First-principles data

[PET-OMat, anharmonic (SCPH), static frequency at 300 K (on a structure that the potential relaxed and DFT didn't)] cubic thallium manganese fluoride (Tl2MnF6) (space group #216), temperature: 300: static frequency of the lowest Γ-point optical phonon at 300 K from SCPH with a machine-learned potential = 51 cm⁻¹